First-principles data

clean monoclinic HfO2(001) slab, surface O atom (bonded to 2 Hf, and to C of the adsorbate; 0.2 Å below the adsorbate-free surface's top heavy atom) beside intact adsorbed CO2, coverage 0.95 per nm² by PBEsol ΔSCF on r2SCAN+rVV10 geometries (remark: its lab check passed, but had no case like this; the surface is metastable, as it has a lower form) → O 1s core-level binding energy (CLBE, from the surface's pre-adsorption vacuum level, aligned to one measured peak) 538.11 eV, O 1s CLS relative to the substrate component 1.92 eV
bare W(110), O atom (in C5H7CuO2; bonded to C and Cu) of the adsorbed product of the step Cu(acac)2 → Cu(acac)* + acac*, coverage 0.88 per nm² by RPBE ΔSCF on r2SCAN+rVV10 geometries (remark: its lab check passed, but had no case like this; the product may have lower forms) → O 1s binding energy (referenced to the Fermi level, calibrated to one measured line) 531.23 eV
orthorhombic-phase Hf0.5Zr0.5O2 layer contacted on both sides by tungsten (001), O atom (bonded to 1 Hf at 2.04 Å and 2 Zr at 2.15 to 2.16 Å; 3.3 Å from the defect's centre; 3.6 Å into the orthorhombic Hf0.5Zr0.5O2 from the electrode's outer plane that the polarization points towards) at an O vacancy (2.0 Å into the orthorhombic Hf0.5Zr0.5O2 from the electrode's outer plane that the polarization points towards) in a stack by PBEsol ΔSCF on r2SCAN geometries (remark: atoms' shifts narrowly missed their lab check; one small model of the interface; the oxide's binding energies are probably too high) → O 1s BE (vs. E_F, calibrated to one measured line) 530.90 eV
SiO2(101) (α-cristobalite, single SiOH: 4.9 nm⁻²), O atom (in C4H12NO3Si; bonded to O and C; accepting an H bond from O) of the adsorbed product of the step O-SiH2(NEt2)* + O3 → O-SiH2(NEtCHMe-OOOH)* (earlier: SiH2(NEt2)2 binds at O-H and loses NEt2 as HNEt2), coverage 0.61 per nm² by PBEsol ΔSCF on r2SCAN+rVV10 geometries (remark: its lab check passed, but had no case like this; the product may have lower forms; less sure, as electrons probably drifted into a level that the hole pulls down) → O 1s core-level binding energy (CLBE, from the surface's pre-adsorption vacuum level, aligned to one measured peak) 539.06 eV, O 1s CLS relative to the substrate component 1.12 eV
β-Si3N4(0001) with 6.0 NH2 and 6.0 NH per nm², O atom (in a molecule with no bond to the surface; bonded to H and C; accepting an H bond from N, donating an H bond to N) of intact adsorbed tBuCOOH, coverage 0.67 per nm² by HSE06 ΔSCF on r2SCAN+rVV10 geometries (remark: its lab check passed, but had no case like this) → O 1s core-level binding energy (CLBE, from the surface's pre-adsorption vacuum level, aligned to one measured peak) 536.61 eV
clean Ir(111) surface, O atom (bonded to C; O-C 1.18 Å; one of 4 alike) of intact adsorbed dicobalt hexacarbonyl tert-butylacetylene, coverage 0.63 per nm² by RPBE ΔSCF on r2SCAN+rVV10 geometries (remark: its lab check passed, but had no case like this; partly dissociated, with a bond stretched by over 18%; at best metastable, as a reacted form is lower) → O 1s binding energy (referenced to the Fermi level, calibrated to one measured line) 530.93 eV
Ru(0001)-p(2×2)-O (θ = 1/4, hcp sites), O atom (in C12H9Co2O6; bonded to C, and to Ru of the surface; O-C 1.24 Å, O-surface Ru 2.19 Å; one of 2 alike) of reacted dicobalt hexacarbonyl tert-butylacetylene (split into C12H9Co2O6 (on O and Ru) and H (on Ru)), coverage 0.57 per nm² by r2SCAN ΔSCF on r2SCAN+rVV10 geometries (remark: its lab check passed, but had no case like this; other products may be lower) → O 1s binding energy (referenced to the Fermi level, calibrated to one measured line) 530.86 eV
bare InP(110), O atom (bonded to C, and to In of the surface) of intact adsorbed HCOOH, coverage 0.68 per nm² by HSE06 ΔSCF on r2SCAN+rVV10 geometries (remark: its lab check passed, but had no case like this; less sure, as electrons probably drifted into a level that the hole pulls down) → O 1s core-level binding energy (CLBE, from the surface's pre-adsorption vacuum level, aligned to one measured peak) 537.67 eV
bare, unpassivated (0001) surface of the α polymorph of Al2O3, surface O atom (bonded to 3 Al, and to Al of the adsorbate; 0.1 Å below the adsorbate-free surface's top heavy atom; one of 3 alike) beside intact adsorbed Al(NMe2)3, coverage 0.73 per nm² by PBEsol ΔSCF on r2SCAN+rVV10 geometries (remark: its lab check passed, but had no case like this; partly dissociated, with a bond stretched by over 18%) → O 1s core-level binding energy (CLBE, from the surface's pre-adsorption vacuum level, aligned to one measured peak) 536.17 eV, O 1s CLS relative to the substrate component 0.71 eV
bare NiSi (010) substrate (Pnma axes, b < a, c), O atom (bonded to C and Ti) of intact adsorbed Ti(OMe)4, coverage 0.89 per nm² by PBEsol ΔSCF on r2SCAN+rVV10 geometries (remark: its lab check passed, but had no case like this; the thin slab distorts; the surface is metastable, as it has a lower form; partly dissociated, with a bond stretched by over 18%) → O 1s binding energy (referenced to the Fermi level, calibrated to one measured line) 531.98 eV
bare anatase TiO2(101), O atom (bonded to O and 2 Ti of the surface) of adsorbed atomic O, coverage 0.86 per nm² by r2SCAN ΔSCF on r2SCAN+rVV10 geometries → O 1s core-level binding energy (CLBE, from the surface's pre-adsorption vacuum level, aligned to one measured peak) 538.07 eV, O 1s CLS relative to the substrate component 2.48 eV, initial-state O 1s chemical shift referenced to the substrate signal 2.03 eV, final-state term of ΔE_B(O 1s) relative to the substrate peak 0.45 eV
hydroxylated (-111) surface of monoclinic ZrO2 (2.3 terminal OH/nm², 2.3 bridging OH/nm², 2.3 H2O/nm²), surface O atom (bonded to H and Zr, and to Zn of the adsorbate; 0.3 Å below the adsorbate-free surface's top heavy atom) beside the adsorbed product of the step O-H* + ZnEt2 → O-ZnEt* + C2H6, coverage 0.75 per nm² by HSE06 ΔSCF on r2SCAN+rVV10 geometries (remark: its lab check passed, but had no case like this; the product may have lower forms) → O 1s core-level binding energy (CLBE, from the surface's pre-adsorption vacuum level, aligned to one measured peak) 536.21 eV, O 1s CLS relative to the substrate component 1.71 eV
m-HfO2(001) between two TaC(001) contacts, O atom (bonded to 3 Hf at 2.11 to 2.25 Å and 1 Ta at 2.23 Å; 3.8 Å from the defect's centre; 2.2 Å into the monoclinic HfO2(001) from the electrode's outer plane) at an O vacancy (2.1 Å into the monoclinic HfO2(001) from the electrode's outer plane) in a stack by r2SCAN ΔSCF (remark: atoms' shifts narrowly missed their lab check; one small model of the interface; the stack has a lower, rebuilt form; atoms move off their sites; the oxide's binding energies are probably too high) → O 1s BE (vs. E_F, calibrated to one measured line) 531.22 eV
fluorinated wurtzite ZnO(0001), with 5.6 bridging F per nm², O atom (in C2H3O2; bonded to C, and to Zn of the surface; one of 2 alike) of reacted acetic acid (split into C2H3O2 (on Zn) and H (on F)), coverage 0.92 per nm² by PBEsol ΔSCF on r2SCAN+rVV10 geometries (remark: its lab check passed, but had no case like this; the slab has an unscreened polarization field; the slab's own field lowers the top's lines by roughly 0.2 eV against the substrate's; other products may be lower) → O 1s core-level binding energy (CLBE, from the surface's pre-adsorption vacuum level, aligned to one measured peak) 537.25 eV, O 1s CLS relative to the substrate component 1.10 eV
(010)-oriented monoclinic ZrO2 between two (001)-oriented TiN electrodes with O added at an areal density of 5.5 nm⁻², O atom (bonded to 1 Mg at 2.06 Å and 3 Zr at 2.10 to 2.30 Å; bonded to the added Mg; 4.4 Å into the monoclinic ZrO2(010) from the electrode's outer plane) at Mg on Zr's site (3.2 Å into the monoclinic ZrO2(010) from the electrode's outer plane) in a stack by LAK ΔSCF on r2SCAN geometries (remark: atoms' shifts narrowly missed their lab check; one small model of the interface; includes a wider rearrangement of the stack; the oxide's binding energies are probably too high) → O 1s BE (vs. E_F, calibrated to one measured line) 530.64 eV
bare Cu(111), O atom (bonded to P, and to Cu of the surface) of intact adsorbed POCl3, coverage 1.14 per nm² by PBEsol ΔSCF on r2SCAN+rVV10 geometries (remark: its lab check passed, but had no case like this; at best metastable, as a reacted form is lower) → O 1s binding energy (referenced to the Fermi level, calibrated to one measured line) 531.93 eV
clean Pd(111) surface, O atom (bonded to Mo) of intact adsorbed MoO2Cl2, coverage 0.95 per nm² by RPBE ΔSCF on r2SCAN+rVV10 geometries (remark: its lab check passed, but had no case like this; at best metastable, as a reacted form is lower) → O 1s binding energy (referenced to the Fermi level, calibrated to one measured line) 529.36 eV
metal-insulator-metal stack (monoclinic HfO2(010), W(110) electrodes, O excess of 5.6 atoms/nm²), O atom (bonded to 3 W at 2.01 to 2.19 Å; 3.2 Å from the defect's centre; 1.1 Å outside the electrode's outer plane) at La on Hf's site (2.7 Å into the monoclinic HfO2(010) from the electrode's outer plane) in a stack by LAK ΔSCF on r2SCAN geometries (remark: atoms' shifts narrowly missed their lab check; one small model of the interface; includes a wider rearrangement of the stack; atoms move off their sites; the oxide's binding energies are probably too high) → O 1s BE (vs. E_F, calibrated to one measured line) 530.49 eV
p(2×2) asymmetric-dimer reconstruction of clean Si(100), O atom (in O4Ru; bonded to Ru, and to Si of the surface; O-Ru 2.04 Å, O-surface Si 1.60 Å; one of 2 alike) of reacted RuO4 (inserted into a surface Si-Si bond), coverage 0.85 per nm² by HSE06 ΔSCF on r2SCAN+rVV10 geometries (remark: its lab check passed, but had no case like this; other products may be lower) → O 1s core-level binding energy (CLBE, from the surface's pre-adsorption vacuum level, aligned to one measured peak) 534.76 eV
bare (010) β-Ga2O3, surface O atom (bonded to Ga, and to Ta of the adsorbate; 1.0 Å above the adsorbate-free surface's top heavy atom) beside reacted TaCl5 (split into Cl4Ta (on Ga and O) and Cl (on Ga)), coverage 0.73 per nm² by PBEsol ΔSCF on r2SCAN+rVV10 geometries (remark: its lab check passed, but had no case like this; the surface is metastable, as it has a lower form; other products may be lower) → O 1s core-level binding energy (CLBE, from the surface's pre-adsorption vacuum level, aligned to one measured peak) 537.27 eV, O 1s CLS relative to the substrate component 0.85 eV